Calculated properties

r²SCAN+rVV10 run on TaV3Te8 [R-3m] finished: electrons per atom (filled shells, Ta 5d) = 3.9, band centre from the Fermi level (filled shells, Ta 5d) = -2.97 eV, electrons per atom (filled shells, V 3d) = 3.9, band centre from the Fermi level (filled shells, V 3d) = -1.67 eV, electrons per atom (filled shells, Te 5s) = 1.8, band centre from the Fermi level (filled shells, Te 5s) = -11.18 eV
DFT (r2SCAN) run on Ga2FeTa6 [P-62m] finished: electrons per atom (filled shells, Ga 4p) = 2.5, band centre from the Fermi level (filled shells, Ga 4p) = -3.06 eV
r²SCAN+rVV10 run on Bi6In8Ca [R-3] finished: electrons per atom (filled shells, In 5s) = 1.5, band centre from the Fermi level (filled shells, In 5s) = -4.70 eV, electrons per atom (filled shells, In 5p) = 1.6, electrons per atom (filled shells, Bi 6s) = 1.7, band centre from the Fermi level (filled shells, Bi 6s) = -10.97 eV, electrons per atom (filled shells, Bi 6p) = 3.4
DFT (r2SCAN) run on Pt5B [P2_1/c] finished: electrons per atom (filled shells, Pt 5d) = 9.0, band centre from the Fermi level (filled shells, Pt 5d) = -3.27 eV, electrons per atom (filled shells, B 2p) = 2.4, band centre from the Fermi level (filled shells, B 2p) = -6.01 eV
r²SCAN+U run on AcCo3Rb2F12 [R-3] finished: electrons per atom (filled shells, Ac 5f) = 0.4, band centre from the Fermi level (filled shells, Ac 5f) = -3.97 eV, electrons per atom (filled shells, F 2p) = 5.7, band centre from the Fermi level (filled shells, F 2p) = -3.78 eV
DFT (r2SCAN) run on LaAl2 [Imma] finished: electrons per atom (filled shells, La 5d) = 2.3, band centre from the Fermi level (filled shells, La 5d) = -1.96 eV, electrons per atom (filled shells, La 4f) = 0.1, band centre from the Fermi level (filled shells, La 4f) = -1.53 eV, electrons per atom (filled shells, Al 3p) = 2.1, band centre from the Fermi level (filled shells, Al 3p) = -2.49 eV
r²SCAN+rVV10 run on US2I2 [C2/m] finished: electrons per atom (filled shells, U 6d) = 2.4, electrons per atom (filled shells, U 5f) = 2.9, band centre from the valence band top (filled shells, U 5f) = -0.52 eV, electrons per atom (filled shells, S 3p) = 4.1, band centre from the valence band top (filled shells, S 3p) = -3.23 eV, electrons per atom (filled shells, I 5p) = 5.1
r²SCAN+rVV10 run on TaTi3Te8 [R-3m] finished: electrons per atom (filled shells, Ti 3d) = 2.8, band centre from the Fermi level (filled shells, Ti 3d) = -2.34 eV, electrons per atom (filled shells, Ta 5d) = 4.0, band centre from the Fermi level (filled shells, Ta 5d) = -2.93 eV, electrons per atom (filled shells, Te 5s) = 1.8, band centre from the Fermi level (filled shells, Te 5s) = -11.33 eV
r²SCAN+rVV10 run on C3H3CsN2O3S [P2_1/c] finished: electrons per atom (filled shells, N 2p) = 3.4, band centre from the valence band top (filled shells, N 2p) = -4.28 eV, electrons per atom (filled shells, H 1s) = 0.6, band centre from the valence band top (filled shells, H 1s) = -6.74 eV, electrons per atom (filled shells, S 3p) = 1.5, band centre from the valence band top (filled shells, S 3p) = -6.60 eV
DFT (r2SCAN) run on NiLa5Ge3 [P6_3/mcm] finished: electrons per atom (filled shells, La 5d) = 2.0, band centre from the Fermi level (filled shells, La 5d) = -1.93 eV, electrons per atom (filled shells, La 4f) = 0.2, band centre from the Fermi level (filled shells, La 4f) = -1.40 eV, electrons per atom (filled shells, Ni 3d) = 8.9, band centre from the Fermi level (filled shells, Ni 3d) = -2.11 eV
DFT (r2SCAN) run on InNb2Ta [Cmmm] finished: electrons per atom (filled shells, In 5p) = 2.2, band centre from the Fermi level (filled shells, In 5p) = -3.51 eV
DFT (r2SCAN) run on MnIrCuGa [F-43m] finished: electrons per atom (filled shells, Mn 3d) = 5.6, band centre from the Fermi level (filled shells, Mn 3d) = -3.37 eV, electrons per atom (filled shells, Ir 5d) = 8.2, band centre from the Fermi level (filled shells, Ir 5d) = -3.04 eV, electrons per atom (filled shells, Cu 3d) = 9.7, band centre from the Fermi level (filled shells, Cu 3d) = -3.12 eV
r²SCAN+U run on Tl2Ba2CuO6 [Cmce] finished: electrons per atom (filled shells, Cu 3d) = 9.2, band centre from the valence band top (filled shells, Cu 3d) = -3.96 eV, electrons per atom (filled shells, O 2p) = 5.0, band centre from the valence band top (filled shells, O 2p) = -3.15 eV
DFT (r2SCAN) run on Ru2Y3La2 [C2/m] finished: electrons per atom (filled shells, La 5d) = 2.3, band centre from the Fermi level (filled shells, La 5d) = -1.74 eV, electrons per atom (filled shells, La 4f) = 0.2, band centre from the Fermi level (filled shells, La 4f) = -1.62 eV, electrons per atom (filled shells, Y 4d) = 1.9, band centre from the Fermi level (filled shells, Y 4d) = -1.57 eV
r²SCAN+rVV10 run on ZnTe [P63mc] finished: electrons per atom (filled shells, Zn 3d) = 10, band centre from the valence band top (filled shells, Zn 3d) = -6.95 eV, electrons per atom (filled shells, Te 5s) = 1.9, band centre from the valence band top (filled shells, Te 5s) = -11.23 eV, electrons per atom (filled shells, Te 5p) = 5.1, band centre from the valence band top (filled shells, Te 5p) = -2.50 eV
DFT (r2SCAN) run on BiRh2Mg [P4/mmm] finished: electrons per atom (filled shells, Rh 4d) = 8.6, band centre from the Fermi level (filled shells, Rh 4d) = -2.45 eV, electrons per atom (filled shells, Bi 6s) = 1.7, band centre from the Fermi level (filled shells, Bi 6s) = -12.16 eV, electrons per atom (filled shells, Bi 6p) = 3.3, band centre from the Fermi level (filled shells, Bi 6p) = -4.71 eV
DFT (r2SCAN) run on AuPd3As8 [R-3] finished: electrons per atom (filled shells, As 4p) = 3.4, band centre from the Fermi level (filled shells, As 4p) = -3.72 eV
r²SCAN+rVV10 run on C10H14F6N2O4V2 [P-1] finished: electrons per atom (filled shells, N 2p) = 2.9, band centre from the valence band top (filled shells, N 2p) = -7.64 eV, electrons per atom (filled shells, H 1s) = 0.5, band centre from the valence band top (filled shells, H 1s) = -7.99 eV, electrons per atom (filled shells, V 3d) = 3.0, band centre from the valence band top (filled shells, V 3d) = -3.61 eV
r²SCAN+rVV10 run on BeMgTe2 [I-42d] finished: electrons per atom (filled shells, Te 5s) = 1.6, band centre from the valence band top (filled shells, Te 5s) = -10.55 eV, electrons per atom (filled shells, Te 5p) = 4.7, band centre from the valence band top (filled shells, Te 5p) = -2.04 eV
r²SCAN+rVV10 run on Bi3CeRb3S8 [R-3m] finished: electrons per atom (filled shells, Rb 4p) = 6.0, band centre from the valence band top (filled shells, Rb 4p) = -10.33 eV, electrons per atom (filled shells, Ce 5d) = 2.1, electrons per atom (filled shells, Ce 4f) = 1.0, band centre from the valence band top (filled shells, Ce 4f) = -0.74 eV, electrons per atom (filled shells, Bi 6s) = 2.0
DFT (r2SCAN) run on SnCuTi4C2 [P-6m2] finished: electrons per atom (filled shells, Ti 3d) = 2.8, band centre from the Fermi level (filled shells, Ti 3d) = -2.42 eV, electrons per atom (filled shells, Cu 3d) = 9.7, band centre from the Fermi level (filled shells, Cu 3d) = -3.08 eV, electrons per atom (filled shells, Sn 5s) = 1.4, band centre from the Fermi level (filled shells, Sn 5s) = -7.81 eV
r²SCAN+rVV10 run on La4Sb3S [P2/c] finished: electrons per atom (filled shells, La 5d) = 2.0, electrons per atom (filled shells, La 4f) = 0.2, band centre from the Fermi level (filled shells, La 4f) = -1.92 eV, electrons per atom (filled shells, Sb 5s) = 1.5, band centre from the Fermi level (filled shells, Sb 5s) = -9.06 eV, electrons per atom (filled shells, Sb 5p) = 3.7
r²SCAN+U run on AgCuPuO5 [C2/c] finished: electrons per atom (filled shells, Ag 4d) = 9.7, band centre from the valence band top (filled shells, Ag 4d) = -2.25 eV, electrons per atom (filled shells, Cu 3d) = 9.2, band centre from the valence band top (filled shells, Cu 3d) = -3.97 eV, electrons per atom (filled shells, Pu 6d) = 1.6, band centre from the valence band top (filled shells, Pu 6d) = -4.43 eV
DFT (r2SCAN) run on CsCl-type CeHg [Pm-3m] finished: electrons per atom (filled shells, Ce 5d) = 2.4, band centre from the Fermi level (filled shells, Ce 5d) = -1.87 eV, electrons per atom (filled shells, Ce 4f) = 1.3, band centre from the Fermi level (filled shells, Ce 4f) = -0.20 eV, electrons per atom (filled shells, Hg 5d) = 9.8, band centre from the Fermi level (filled shells, Hg 5d) = -7.69 eV
DFT (r2SCAN) run on Rb2Cs2P2O7 [C2/m] finished: electrons per atom (filled shells, Cs 5p) = 5.9, band centre from the valence band top (filled shells, Cs 5p) = -6.50 eV, electrons per atom (filled shells, Rb 4p) = 6.0, band centre from the valence band top (filled shells, Rb 4p) = -9.36 eV, electrons per atom (filled shells, P 3p) = 1.1, band centre from the valence band top (filled shells, P 3p) = -4.69 eV
DFT (r2SCAN) run on Cr3Pd12Ga [P4/mmm] finished: electrons per atom (filled shells, Cr 3d) = 4.8, band centre from the Fermi level (filled shells, Cr 3d) = -1.84 eV, electrons per atom (filled shells, Pd 4d) = 9.3, band centre from the Fermi level (filled shells, Pd 4d) = -2.80 eV, electrons per atom (filled shells, Ga 4s) = 1.2, band centre from the Fermi level (filled shells, Ga 4s) = -6.52 eV
DFT (r2SCAN) run on CuTiGeAs [P4/nmm] finished: electrons per atom (filled shells, Ti 3d) = 3.0, band centre from the Fermi level (filled shells, Ti 3d) = -2.35 eV, electrons per atom (filled shells, Cu 3d) = 9.7, band centre from the Fermi level (filled shells, Cu 3d) = -3.72 eV, electrons per atom (filled shells, Ge 4s) = 1.3, band centre from the Fermi level (filled shells, Ge 4s) = -9.17 eV
DFT (r2SCAN) run on LaNi4B [P6/mmm] finished: electrons per atom (filled shells, B 2p) = 2.7, band centre from the Fermi level (filled shells, B 2p) = -4.34 eV
r²SCAN+rVV10 run on (NH4)2Cd3(SO4)3(OH)2·2H2O [Cmc2_1] finished: electrons per atom (filled shells, S 3p) = 1.2, band centre from the valence band top (filled shells, S 3p) = -6.06 eV, electrons per atom (filled shells, O 2p) = 5.0, band centre from the valence band top (filled shells, O 2p) = -2.99 eV
DFT (r2SCAN) run on Ru4Ta3Ge [Pmmm] finished: electrons per atom (filled shells, Ta 5d) = 3.8, band centre from the Fermi level (filled shells, Ta 5d) = -3.69 eV, electrons per atom (filled shells, Ru 4d) = 7.3, band centre from the Fermi level (filled shells, Ru 4d) = -3.40 eV, electrons per atom (filled shells, Ge 4s) = 1.4, band centre from the Fermi level (filled shells, Ge 4s) = -9.94 eV
DFT (r2SCAN) run on RuBaTeO6 [P312] finished: electrons per atom (filled shells, Te 5p) = 1.3, band centre from the valence band top (filled shells, Te 5p) = -6.95 eV, electrons per atom (filled shells, O 2p) = 5.0, band centre from the valence band top (filled shells, O 2p) = -4.21 eV
DFT (r2SCAN) run on GaLa4 [P-42_1c] finished: electrons per atom (filled shells, La 5d) = 2.2, band centre from the Fermi level (filled shells, La 5d) = -1.02 eV, electrons per atom (filled shells, La 4f) = 0.1, band centre from the Fermi level (filled shells, La 4f) = -0.67 eV, electrons per atom (filled shells, Ga 4s) = 1.2, band centre from the Fermi level (filled shells, Ga 4s) = -5.77 eV